Simulation summary

formula  symmetry  theory  remark  formation energy from the elements [eV/atom]
ordered Ti0.2Zr0.8N  Immm, no. 71  SCAN  doubtful: it includes the strain energy of another functional's geometry  -2.0